Calculated properties

monoclinic SnCdCs2TeSe3 (space group No. 4) was studied in LDA (remark: doubtful: it includes the strain energy of another functional's geometry), where its ΔE_f equals -0.75 eV atom⁻¹.

trigonal GaY3Mg2 (space group No. 164) was studied in mBEEF, where its DOS within ~0.2 eV of E_F equals 0.787 states/eV per atom.

hexagonal CuHfSi (space group No. 194) was studied in SevenNet-0 (machine-learned potential), where its C44 equals 53.39 GPa, its isotropic Poisson ratio (VRH) equals 0.350, its longitudinal wave velocity of the polycrystalline aggregate equals 4.507 km/s, its transverse sound velocity v_t of the polycrystalline aggregate equals 2.163 km/s and its θ_D from the mean sound velocity equals 290.4 K.

Within PBEsol, trigonal Bi2Zn2Ca (space group No. 164) is found to have a cell length a of 4.537 Å, a c of 7.491 Å, a density of 7.322 g cm⁻³ and a ⟨d_NN⟩ of 2.861 Å.

Within PBEsol, orthorhombic Ga4AuPdZr2 (space group No. 38) is found to have a ΔE_f of -0.61 eV atom⁻¹.

2H-Si (biaxially strained by -3.6% in the (11-20) plane) was studied in r²SCAN, where its energy relative to the unstrained structure equals 38.27 meV atom⁻¹ and its avg. in-plane stress (+ = tension) equals -8.581 GPa.

Within optB88-vdW, monoclinic benzene (C6H6) (space group No. 14) is found to have an effective mass of electrons of 1.56 m₀.

Within rev-vdW-DF2, hexagonal CeHI2 (space group No. 194) is found to have a DOS within ~0.2 eV of E_F of 1.617 states/eV per atom, a spin polarisation near the Fermi level of 100 % and a maximum spin magnetic moment on a single atom of 0.969 μ_B.

tetragonal Fe11TiHf8 (space group No. 87) was studied in PBE, where its volume per atom equals 14.8 Å³/atom.

Within r²SCAN, tetragonal ordered IrMoSi1.5Ge0.5 (space group No. 99) (remark: doubtful: a label or description may not fit the structure that was computed) is found to have a first-shell ⟨d⟩ at the Ir site of 2.737 Å.

cubic AlCrF6 (space group No. 225) was studied in HSE06, where its maximum spin magnetic moment on a single atom equals 2.841 μ_B.

rhombohedral BiKSSe (space group No. 160) (33% unlike-species pairs, R3m ordering) was studied in PBEsol, where its volume per atom equals 28.1 Å³/atom.

Within HSE06+D3, monoclinic PtZrS4 (space group No. 10) is found to have a cell length a of 5.907 Å, a cell parameter along the b axis of 3.598 Å, a c of 5.914 Å, a density of 5.479 g cm⁻³ and a ⟨d_NN⟩ of 2.432 Å.

Within r²SCAN, orthorhombic Pd3Mg (space group No. 59) is found to have a volume per atom of 15.3 Å³/atom.

Within HSE06, rhombohedral ordered In0.6Al0.4P0.6As0.4 (space group No. 160) (under an applied pressure of 2 GPa) is found to have a calculated E_g of 1.62 eV.

Ba2TlSbO6 (space group R-3) was studied in HSE06, where its calculated direct gap E_g,dir equals 1.614 eV.

corundum-type V2O3 (space group R-3c) (+1% biaxial strain in the (11-20) plane, other dimensions held) was studied in r²SCAN, where its net magnetic moment μ equals 0.80 Bohr magnetons per atom.

monoclinic Hf2La2SiO9 (space group No. 12) was studied in r²SCAN, where its ΔE_f equals -3.73 eV atom⁻¹.

Within SG4, hexagonal Ag2Ba (space group No. 191) is found to have a min. optical phonon freq. at Γ (imag. as negative) of 69.91 cm-1.

Within LDA, tetragonal ZnGdAsO (space group No. 129) is found to have a net magnetic moment μ of 1.75 Bohr magnetons per atom.

Within PBEsol0, triclinic AuAgLi2As4 (space group No. 1) is found to have a volume per atom of 19.6 Å³/atom.

tetragonal Fe4LaCaGe4 (space group No. 123) was studied in MACE-MPA-0 (machine-learned potential) (remark: doubtful: it relaxed to a cell whose proportions differ from the given one's by over 8%; without LO-TO splitting), where its highest phonon wavenumber at q = 0 (without LO–TO splitting) equals 202 cm-1.

hexagonal Ti2Se (space group No. 194) (with the lattice vectors of Hf2Se) was studied in r²SCAN, where its ⟨d_NN⟩ equals 2.756 Å and its average nearest-neighbor distance at the 6-coordinate Ti site equals 2.892 Å.

Ni4Au2CuAgPb8 (space group C2/m) (at 2 GPa) was studied in r²SCAN, where its volume per atom equals 20.7 Å³/atom.

tetragonal Pd3Cr (space group No. 139) (biaxially strained by -2.4% in the (001) plane) was studied in PBEsol+SOC, where its DOS within ~0.2 eV of E_F equals 1.251 states/eV per atom, its maximum spin magnetic moment on a single atom equals 2.635 μ_B and its highest atom-resolved orbital moment m_L in absolute value equals 0.032 μ_B.

monoclinic ordered Y2Si2.5Ge0.5 (space group No. 12) (uniaxial strain ∥ [001]: -1%) was studied in r²SCAN, where its volume per atom equals 20.2 Å³/atom.

Within PBEsol, monoclinic ordered Cd0.25Hg0.25Zn0.5S (space group No. 6) is found to have a shear modulus (VRH average) of 23.97 GPa, an isotropic Young's modulus in the Voigt–Reuss–Hill (VRH) scheme of 64.37 GPa, an isotropic Poisson ratio (VRH) of 0.343, a longitudinal wave velocity of the polycrystalline aggregate of 4.306 km/s and a transverse sound velocity v_t of the polycrystalline aggregate of 2.105 km/s.

SiH3Br (space group Cmc21) was studied in HSE06+D3, where its calculated E_g equals 6.08 eV.

cubic Pd2HfMg (space group No. 225) was studied in PBEsol, where its DOS within ~0.2 eV of E_F equals 0.579 states/eV per atom, its average v_F equals 5.966 10⁵ m/s, its shear modulus (VRH average) equals 44.33 GPa, its isotropic Young's modulus in the Voigt–Reuss–Hill (VRH) scheme equals 120.6 GPa, its C11 equals 180.6 GPa and its C12 equals 125.0 GPa.

monoclinic C4H9NO4Se (space group No. 7) (under an applied pressure of 2 GPa) was studied in rVV10, where its volume per atom equals 9.0 Å³/atom.

Within SevenNet-l3i5 (machine-learned potential), hexagonal Co3N (space group No. 182) (biaxially strained by +1.6% in the (10-10) plane) is found to have an energy relative to the unstrained structure of 2.701 meV atom⁻¹ and an avg. in-plane stress (+ = tension) of 2.848 GPa.

hexagonal InNi2La (space group No. 194) was studied in SevenNet-l3i5 (machine-learned potential), where its shear modulus (VRH average) equals 24.73 GPa, its isotropic Young's modulus in the Voigt–Reuss–Hill (VRH) scheme equals 66.67 GPa, its ΔE relative to Pmma equals 61.50 meV atom⁻¹, its isotropic Poisson ratio (VRH) equals 0.348, its longitudinal wave velocity of the polycrystalline aggregate equals 3.708 km/s and its transverse sound velocity v_t of the polycrystalline aggregate equals 1.792 km/s.